Computed values

HfO4Zr (Pc), C–N defect pair (CO–NO), polar orthorhombic phase, Hf and Zr in alternate (001) planes, charge +3, at a 4-fold site of O and a 3-fold site of O, C1 symmetry
functional: r2SCAN meta-GGA
remark: the structure may be metastable in r2SCAN
bond length r(C–N) in the defect centre: 1.302 angstrom
total magnetic moment (spin contribution): 0 μ_B